At the M11 level, HgZn2S2Se (space group Imm2) shows a calculated E_gap of 6.2 eV.
According to PET-OMAD-S (machine-learned potential), Al2As2Ga3N3 (space group R3m) has a VRH shear modulus G of 44.00 GPa, an E_VRH of 116.3 GPa, a C11 of 157.8 GPa, a C12 of 86.17 GPa, a C13 of 64.48 GPa and a C33 of 239.1 GPa.
According to DFT-HSE06, Pt3Ru (space group Pm-3m) has an enthalpy of formation of 0.1 eV atom⁻¹.
At the HSE12 level, TiInSi (space group Cmcm) shows an electronic DOS in a window of about ±0.2 eV centered on the Fermi energy of 0.288 states/eV per atom.
At the DFT-HSE06 level, Ga4P2AsSb (space group I-4) (on the lattice of Al4P2AsSb) shows a calculated Eg^dir of 1.441 eV.
At the DFT-PBEsol level, CdCl3Na (space group Pm-3m) shows an incompressibility of 36 GPa.
According to GAM, Se2TeY2 (space group Immm) (remark: doubtful) has a harmonic mean of the directional hole effective masses of 0.599 m_e.
According to DFT-r2SCAN, scandium oxysulphide (space group P-3m1) (+1.5% biaxial strain in the (0001) plane) has a calculated Eg^dir of 3.314 eV.
At the vdW-DF2 level, InIr2Sc (space group P4/mmm) shows an enthalpy of formation of -0.6 eV atom⁻¹.
According to MACE-MPA-0 (machine-learned potential), moganite (silicon(IV) oxide) (+1.5% biaxial strain in the (010) plane) has an E_strained − E_unstrained of 2.362 meV per atom and a ⟨σ∥⟩ (tension positive) of 2.076 GPa.
At the DFT-r2SCAN level, PdGaO2 (space group R-3m) shows a cell volume per atom of 11 Å³ per atom.
At the DFT-PBEsol level, S4SeSr5 (space group C2/m) shows an enthalpy of formation of -2.2 eV atom⁻¹.
According to DFT-PBEsol, Cu2In (space group Fd-3m) has a 300 K electron mean free path of 18.69 nm.
At the DFT-HSE06 level, AgF2Na (space group P21/m) (+2% uniaxial strain along [100], other dimensions held) shows a calculated E_gap of 2.7 eV.
At the MACE-MPA-0 (machine-learned potential) level, O8Pb3Ta2 (space group R-3m) (on the lattice of Ba3Ta2O8) (remark: without LO-TO splitting) shows a highest optical phonon frequency at Γ of 837 cm-1.
According to RS-DDH, BiNa2S4Sc (space group P2/m) has a calculated E_gap of 2.9 eV.